PBE+D3(BJ) run on ZnSCl (space group No. 11) finished: heat of formation = -0.76 eV/atom
SevenNet-l3i5 (machine-learned potential) run on ScGe2SbS5 (space group No. 156) (remark: doubtful: it includes the strain energy of another functional's geometry) finished: heat of formation = -0.64 eV/atom
GGA-PBEsol run on Mn3Ru3In2C2 (space group No. 115) finished: heat of formation = 0.00 eV/atom
LDA run on NbTiO4 (space group No. 65) (remark: doubtful: it includes the strain energy of another functional's geometry) finished: heat of formation = -3.35 eV/atom
GGA-PBEsol run on ordered Zr0.5Ti0.5Se2 (space group No. 115) (remark: doubtful: it includes the strain energy of another functional's geometry) finished: heat of formation = -0.92 eV/atom
GGA-PBE run on TiPt2IrSi4 (space group No. 6) finished: heat of formation = -0.62 eV/atom
GGA-PBEsol run on ZrTaGe2Si2 (space group C2) finished: heat of formation = -0.52 eV/atom
GGA-PBE run on ordered Ga0.75In0.25Sb (space group No. 8) finished: heat of formation = -0.13 eV/atom